We ran OFR2 on PdAl3Bi3 [I4mm] (remark: doubtful: it includes the strain energy of another functional's geometry) and found that its formation energy from the elements is 0.0 eV atom⁻¹.

When intermetallic Cu4HgSn [C2/m, #12] is calculated with r2SCAN meta-GGA, the formation energy from the elements is 0.1 eV atom⁻¹.

We ran r2SCAN meta-GGA on Zr3NbO8 (zirconium niobium oxide) [Pmm2, #25] and found that its formation energy from the elements is -3.5 eV atom⁻¹.

When MgPb3SnTe5 (magnesium lead tin telluride) [R3m, #160] is calculated with DFT (PBEsol), the formation energy from the elements is -0.4 eV atom⁻¹.

We ran HSE06 hybrid DFT on Ba3Ca2Nb4O15 (barium calcium niobium oxide) [P3m1, #156] and found that its formation energy from the elements is -3.0 eV atom⁻¹.

We ran MS0 on Li2CdPbO4 (lithium cadmium lead oxide) [Imma, #74] (ordering with Imma symmetry, 62% of pairs unlike) (remark: doubtful: it includes the strain energy of another functional's geometry) and found that its formation energy from the elements is -1.3 eV atom⁻¹.

We ran DFT (PBEsol) on C6 Ge7 Sn3 [R3m, #160] and found that its formation energy from the elements is 0.6 eV atom⁻¹.

We ran DFT (PBEsol) on Mg1 Pb4 S3 Se2 [R3m, #160] and found that its formation energy from the elements is -0.5 eV atom⁻¹.

When La2Ru3CoAl4 [P-4m2] is calculated with optB88-vdW (remark: doubtful: it includes the strain energy of another functional's geometry), the formation energy from the elements is -0.5 eV atom⁻¹.

When MoAgPt [Cmmm] is calculated with BEEF-vdW, the formation energy from the elements is 0.1 eV atom⁻¹.

When intermetallic Mo3Ru3AgAl [Pmm2, #25] is calculated with WC (remark: doubtful: it includes the strain energy of another functional's geometry), the formation energy from the elements is 0.2 eV atom⁻¹.

We ran r2SCAN+D3(BJ) on intermetallic PdSnBi [R-3m, #166] and found that its formation energy from the elements is -0.3 eV atom⁻¹.

We ran rev-vdW-DF2 on S2 Se2 Te2 Ti3 [P3m1, #156] and found that its formation energy from the elements is -0.9 eV atom⁻¹.

We ran HSE06 hybrid DFT on KSrP (potassium strontium phosphide) [P4/nmm, #129] and found that its formation energy from the elements is -0.8 eV atom⁻¹.

We ran DFT (PBEsol) on Zr6RuSe (zirconium ruthenium selenide) [P-1, #2] and found that its formation energy from the elements is -0.3 eV atom⁻¹.

We ran DFT-LDA on Hf1 S3 Te1 Zr1 [P3m1, #156] (remark: doubtful: it includes the strain energy of another functional's geometry) and found that its formation energy from the elements is -1.5 eV atom⁻¹.

When InMnI3 (indium manganese iodide) [C2/m, #12] is calculated with rev-vdW-DF2, the formation energy from the elements is -0.6 eV atom⁻¹.

When As1 Cs2 Sb1 Sr2 [P4mm, #99] is calculated with r2SCAN meta-GGA, the formation energy from the elements is -1.0 eV atom⁻¹.

We ran RPA@r2SCAN on H4 La2 Se1 [R-3m, #166] (remark: doubtful: it includes the strain energy of another functional's geometry) and found that its formation energy from the elements is -1.1 eV atom⁻¹.

When intermetallic VRu7 [P-6m2, #187] is calculated with r2SCAN+rVV10, the formation energy from the elements is -0.1 eV atom⁻¹.

When HfTiW2Si4 [Pmmm] is calculated with MACE-MPA-0 (machine-learned potential), the formation energy from the elements is -0.2 eV atom⁻¹.

We ran HSE06+D3(BJ) on TaWSn2S8 [P3m1] and found that its formation energy from the elements is -0.6 eV atom⁻¹.

When RuNi2Ga [P4/mmm] is calculated with MACE-MPA-0 (machine-learned potential), the formation energy from the elements is -0.1 eV atom⁻¹.

We ran MS-PBEl on Al3 Ga1 Mn4 Nb4 Ru4 [P-43m, #215] (remark: doubtful: it includes the strain energy of another functional's geometry) and found that its formation energy from the elements is -0.4 eV atom⁻¹.